{"compound": "B3 AlAs", "system": "V_As, total magnetic moment 1 μB for q = +2 and 0 μB for q = +1", "method": "HSE06 + one-dimensional multiphonon theory", "remark": "one charge is never the lowest (negative U); other routes probably dominate; such values missed their lab check badly, and real capture can be far faster", "direct MPE hole capture cross section at 300 K (initial charge +1) [cm²]": 3.8e-22, "direct MPE hole capture cross section at 150 K (initial charge +1) [cm²]": 7.5e-24, "direct MPE hole capture cross section at 450 K (initial charge +1) [cm²]": 1.6e-21, "direct multiphonon rate coefficient for hole capture at T = 300 K into the defect with initial charge q = +1 [cm³/s]": 4.6e-15, "activation energy of the hole capture cross section near 300 K for charge state +1 [eV]": 0.11}